Calculated properties

formula; symmetry; case; theory; remark; calculated Eg [eV]
NiCuN; P4/nmm, No. 129; P = 12 GPa; r2SCAN-L; -; 0.00
MgZn5O6; P3m1, No. 156; -; HSE06; -; 2.75
Ag4SnGe; P1; -; HSE06; -; 0.00
Ta2NbPt; Fm-3m, No. 225; -; TPSS; -; 0.00
Pb2Hg4Se3S3; P1; +3% biaxial strain in the (001) plane; PBEsol; -; 1.22
Sc6CoIr3Sn2; I4mm, No. 107; -; HSE06; -; 0.00
Mo4Rh3Pt; Fmm2, No. 42; -; v2-sregTM; -; 0.00
HgZn4Te5; R3m, No. 160; -; TM; -; 0.66
YNi2GeAs; I4mm; -; rSCAN; -; 0.00
Na2LaSbTe4; P2/m; -; PBEsol; -; 0.87
Al2Si2S5O; Cm; -; HISS; -; 3.38
MgCu; P4/mmm; on the lattice of MgNi; HSE06; -; 0.00
BaTl2Se4; Cccm; -; HSE06; -; 1.88
MgZrRuCu; P4mm, No. 99; -; HSE06; -; 0.00
MgRuGa; Pmmm, No. 47; (100)-plane biaxial strain: +2.4%, cell clamped out of plane; vdW-DF-C09; -; 0.00
ε-titanium monoxide; -; -; LDA; -; 0.00
Hf3Te2Se; R32, No. 155; -; r²SCAN; -; 0.00
Ca6CuAu2Bi3; Immm, No. 71; -; r2SCAN+D4; doubtful: the gap is so narrow that the bands may be crossed or inverted; 0.04
TeBr3; Cm; at 1.5 GPa; HSE06+D3; -; 2.89
TaVMoRu; P4mm, No. 99; -; PBEsol+DMFT; -; 0.00
Sn3Te2Se; R32, No. 155; -; HSE06; -; 0.00
Mn2Fe3; C2/m, No. 12; -; rev-vdW-DF2; -; 0.00
Ga2BP3; I-4m2, No. 119; in the unit cell of Al2BP3; HSE12; -; 1.76
Mo2H; C2/m; on the lattice of V2H; HSE06; -; 0.00